We ran DD-r2SCAN on Y on In's site in bixbyite In2O3 (space group Ia-3) (on the In site with 6 O neighbours at a mean 2.19 Å, net spin 1 μB at charge +1 and 0 μB at charge 0) (remark: such values missed their lab check) and found that its effective vibrational energy ħΩ of the charge +1 state along the +1/0 configuration coordinate is 26 meV, its Franck–Condon energy EFC in final charge state 0, from the ground-state geometry of initial charge state +1 is 1.35 eV, its Huang–Rhys factor for lattice relaxation after the charge-state change +1 → 0, evaluated in charge state 0 is 37, its effective vibrational energy ħΩ of the charge 0 state along the +1/0 configuration coordinate is 33 meV and its free-to-bound emission linewidth at 0 K (electron capture in charge state +1) is 0.53 eV.

When the palladium interstitial in GaAs (in the most stable geometry along its diffusion pathway) is calculated with GGA-PBEsol (remark: a rival form or path lies close; the same calculation in r2SCAN missed its lab check), the defect relaxation volume for q = 0 is 13.9 Å³.

When sphalerite-structure AlN:(B,La) with 8.33 at.% B and 8.33 at.% La relative to all cations (zero external stress, random alloy modelled by one Al₄₀B₄La₄N₄₈ SQS) is calculated with GGA-PBEsol (remark: not checked against measurements), the a-axis lattice parameter is 4.422 Å.

We ran r2SCAN+rVV10 on adsorption structure of NO on bare, non-hydroxylated β-Si₃N₄(0001) (molecular adsorption, coverage 0.67 nm⁻²) (remark: the surface is metastable, as it has a lower form) and found that its adsorbate charge state from Bader charge analysis (net charge, electron gain negative) is -0.60 e, its adsorption-induced change in vacuum level, ΔE_vac is 0.08 eV and its absolute Hirshfeld spin moment of the adsorbate is 0.02 μB.

When Y on Zr's site next to a vacancy of O in HfZrO4 (space group Pc) (on the O site with 1 Hf + 2 Zr neighbours at a mean 2.11 Å, net spin 1 μB at charge -2 and 0 μB at charge -3) is calculated with HISS + one-dimensional multiphonon theory with HSE06 coupling (remark: one charge is never the lowest (negative U); the pair isn't bound at some charges; such values missed their lab check badly, and real capture can be far faster), the electron-capture cross section of the -2 charge state at room temperature, direct multiphonon process is 1.7e-18 cm².

When the fluorine recoil atom in AlF₃ (α-AlF₃, 2 Al neighbours, 176-atom supercell at 0 K, PKA ≈3° off a bond axis pointing away from that neighbour, 29° from the closest bond direction, 57° from c, impact parameter 0.8 Å with the F atom 5.0 Å ahead, single trajectory at E_PKA = 39.1 eV) is calculated with PBEsol on r2SCAN geometries (remark: not checked against measurements), the trajectory's peak potential energy above that of the defect-free crystal is 26.80 eV.

When the third TS in the aqueous-phase acid hydrolysis of the Si-O bond of SiF₃-OSi(OH)₃ (a cluster model of SiO₂) with H₃O⁺ (2 further explicit waters, etchant at 1 mol/L, associative path; at this point: H transfer) is calculated with ωB97M-V/SMD//B3LYP-D4, the WBI of the Si–O bond to the leaving group is 0.47, the net atomic charge of the silicon centre from intrinsic atomic orbitals is 1.99 e and the IAO-derived partial atomic charge on the O being displaced is -0.91 e.

When the MoO₂(OH)-OMoO₂OH cluster model of MoO₃ at the second transition state of Mo–O cleavage by F⁻(aq) (1 further explicit water, etchant at 1 mol/L, a path on which the metal first binds the new group; at this point: Mo-O breaks and 2 H transfers) is calculated with B3LYP-D4/C-PCM, the Mo–O(leaving group) distance is 2.505 Å and the absolute value of the imaginary frequency is 661 cm-1.

When the etch step *Ti + *OH + HI(g) → *Ti-I + H2O(g) (HI turning OH into H2O) on hydroxylated anatase TiO2(001), with 4.7 terminal OH per nm² (1.28 nm² cell) is calculated with RPBE//r2SCAN+rVV10 (remark: not checked against measurements; a better way to the gas may need less), the E_des(product) is 1.22 eV.

When InGaZnO₄:Sc (R3m, 11.1% substitution on the In site, [Sc] = 1.4×10²¹ cm⁻³) (crystal with separate Ga and Zn layers, neutral dopants in a periodic supercell, undoped r2SCAN lattice parameters, without SOC) is calculated with r2SCAN meta-GGA (remark: not checked against measurements), the host-band free-carrier count per dopant is 0.00.

When Ca on Ga's site next to F on O's site in beta-Ga2O3 (space group C2/m) (charge +1, spin 1/2, on the O site with 3 Ga at a mean 1.91 Å and the Ga site with 6 O at a mean 2.00 Å, about C1 symmetry, nucleus: Ga with 6 O at 1.94 to 2.08 Å, 4.4 Å from the atom with the most spin) is calculated with r2SCAN on HSE06 geometries, the ⁶⁹Ga nuclear quadrupole coupling eQV_zz/h is 11.7 MHz and the ∫(ρ↑ − ρ↓) dV over the atom's Voronoi cell is 0.000 electrons.

We ran GGA-PBEsol on zinc- and zirconium-codoped wurtzite GaN, with 8.33% and 8.33% of cation sites occupied, respectively ((0001) thin film, +2% epitaxial strain, one Ga₄₀Zn₄Zr₄N₄₈ SQS supercell, lowest unconstrained path found for ferroelectric switching of 48 f.u.) (remark: not checked against measurements) and found that its energy barrier for polarization reversal is 88.7 meV per formula unit.

When an oxygen-for-phosphorus substitution adjacent to an oxygen-for-phosphorus substitution in InP (charge 0, C2v symmetry, local vibrational mode: the 4th highest of 5, shared by the defect's O and O) is calculated with r2SCAN meta-GGA, the ω_harm is 366 cm-1 and the harmonic frequency with ¹⁸O replacing ¹⁶O at both O sites of the defect is 348 cm-1.

We ran r2SCAN+rVV10 on r2SCAN geometries on an additional Mn atom in porous low-k organosilicate (SiCOH) containing two CH3 groups for every three Si (q = 0, ensemble mean over amorphous models, lowest-energy site in each) (remark: not checked against measurements; the glass is a bond-switching model) and found that its incorporation energy with respect to bulk Mn is 2.28 eV and its solution energy relative to a free manganese atom is -1.17 eV.

We ran harmonic transition-state theory on RPBE//rev-vdW-DF2 on the reaction Ir(MeCp)(cod)* → Ir(cod)* + (MeCp)* on Ir(211) precovered with 7.7 NH per nm² (1.82 nm² cell, cod: 1,5-cyclooctadiene) (remark: may be too fast, as any rise to the separated fragments isn't counted; the reactant is unbound in this method, so this means little) and found that its log10(kf/s⁻¹) at 200 °C is -28.0, its log10(kf/s⁻¹) at 300 °C is -21.5 and its log10(kf/s⁻¹) at 400 °C is -16.9.

We ran HSE06-D3//r2SCAN+rVV10 on HNMe2 adsorbed on bare monoclinic ZrO2(001) (molecular adsorption, coverage 0.93 nm⁻²) (remark: the surface is metastable, as it has a lower form) and found that its adsorption energy E_ads (negative = exothermic) is -1.62 eV.

When a freestanding Ga₂O₃ membrane with (100) faces and 6 cation layers, taken from the β polymorph (C2/m) (indexed on a 12.2 × 3.0 × 5.8 Å cell, 2×1 cell, bare, 1 Sc for Ga per 35 Å² cell, dopants in the middle layers) is calculated with r2SCAN+rVV10 (remark: not checked against measurements), the average bond-vector distortion on doping, cation layer 1 from the surface, two-face average is 0.01 Å, the average bond-vector distortion on doping, cation layer 2 from the surface, two-face average is 0.02 Å and the average bond-vector distortion on doping, cation layer 3 from the surface, two-face average is 0.05 Å.

When bilayer MoSSe at the midpoint between AbA/BcB and AbA/CaC stacking (bottom layer S-Mo-Se, top layer Se-Mo-S, read upward) (biaxial strain of -2%, stacking sequence read from the bottom up, capital letters denote anions) is calculated with HSE06-D3(BJ) on r2SCAN+rVV10 geometries (remark: not checked against measurements; sensitive to the layer spacing, which this method didn't relax), the energy difference ΔE with respect to the AbA BcB stacking order is 24.20 meV per unit cell.

We ran r2SCAN+rVV10 on the band of the antisymmetric Si-C stretch of C bonded to four Si (mixed with the bend of SiH bonded to C and two Si; skeletal bend at C bonded to four Si; one mode per cell) at the reacting site after the step SiH2Cl2(g) → SiHCl2* + H* (at the two atoms of one dimer (bare Si and bare C)) on bare Si(001)-2×1 (2.4 nm² supercell) (remark: the product may have lower forms; less sure, as it couples to atoms that were held) and found that its harmonic vibrational wavenumber ν̃ is 633 cm-1.

We ran r2SCAN on HSE06 geometries on a technetium-for-titanium substitution in tetragonal TiSrO₃ (charge 0, spin 3/2, about C1 symmetry, nucleus: O with 1 Ti at 1.96 Å, 1 Tc at 1.97 Å and 3 Sr at 2.73 to 2.78 Å, 1.97 Å from the atom with the most spin, mean of 2 alike) (remark: some of the distortion may be the host's own; in a test radical the isotropic part was over 25% off the all-electron value) and found that its ¹⁷O Fermi contact term is -3.26 MHz and its electron–nuclear dipolar coupling constant T for ¹⁷O (A∥ = A_iso + 2T) is 2.54 MHz.

When one B atom captured by the Si monovacancy in VSi₂ (space group P6₂22) is calculated with r2SCAN meta-GGA (remark: not checked against measurements), the log10 of the vacancy concentration per host atom required to trap 50% of the B at 100 °C is -32.1, the log10 of the vacancy concentration per host atom required to trap 50% of the B at 400 °C is -18.4 and the log10 of the vacancy concentration per host atom required to trap 50% of the B at 800 °C is -12.1.

When a gold-for-silicon substitution in ordered Ge₀.₂₅Si₀.₇₅ (space group P4̄m2) (at the 2g position of the ordered alloy, a site surrounded by 2 Si and 2 Ge atoms at 2.38 Å on average) is calculated with DD-RSH-CAM (remark: spin-orbit coupling matters here, and is left out; less sure for a partly filled d or f shell; this method missed its lab check), the Ec − ε(0/1-) is 0.29 eV.

We ran LAK on r2SCAN geometries on an O atom (neighbours Zn at 1.90 Å (which has 4 O), Zn at 1.93 Å (4 O), Zn at 2.06 Å (4 O), Ga at 2.06 Å (5 O); 3.17 Å from the defect) at interstitial H (charge -1; as H on metal; nearest metals Zn at 1.7 Å, Zn at 1.9 Å, Zn at 2.0 Å, Zn at 3.1 Å and Zn at 3.4 Å) in non-crystalline In–Ga–Zn oxide with [In]:[Ga]:[Zn] = 1:3:6 (remark: such values missed their lab check; a learned potential made the glass; usually not the lowest form at this charge; includes a lasting rearrangement of the glass) and found that its ¹⁷O C_Q is 2.94 MHz and its electric field gradient asymmetry parameter is 0.68.

We ran ωB97M-V//r2SCAN+rVV10 on the reaction Hf* + 4 F* + 2 HI(g) → Hf vacancy + HfF2I2(g) + 2 HF(g) at a top Hf atom (originally bonded to 6 F) on amorphous-phase HfOF₂ (surface unit cell of 1.39 nm²) (remark: r2SCAN+rVV10 missed its lab check on which materials etch; one site of one small amorphous model) and found that its overall ΔE per removed atom is 3.72 eV.